Q: What does r2SCAN+rVV10 give for a surface Ta atom (bonded to 5 N, and to O of the adsorbate; 0.7 Å below the adsorbate-free surface's top heavy atom; one of 2 alike) beside intact adsorbed acetylacetone (enol) on clean c-TaN(100) with a distorted structure (coverage 0.65 per nm²) (remark: the thin slab distorts; the surface is metastable, as it has a lower form; at best metastable, as a reacted form is lower)?
A: The shortest bond length Ta-N is 2.18 Å, the longest bond length Ta-N is 2.23 Å and the bond length Ta-O (to the adsorbate) is 2.23 Å.

Q: What does r2SCAN+rVV10 give for a Ta atom (in C10H31N5Ta; bonded to 5 N, and to O of the surface) of reacted Ta(NMe2)5 (turned into C10H31N5Ta (with H from the slab, on O)) on amorphous Al2O3 surface at a coverage of 7.2 OH per nm² (coverage 0.45 per nm²) (remark: one small patch, and a learned potential made the glass; the surface is metastable, as it has a lower form; other products may be lower)?
A: The shortest bond length Ta-N is 2.01 Å, the longest bond length Ta-N is 2.32 Å, the bond length Ta-O (to the surface) is 2.19 Å and the height above the adsorbate-free surface's top heavy atom is 1.6 Å.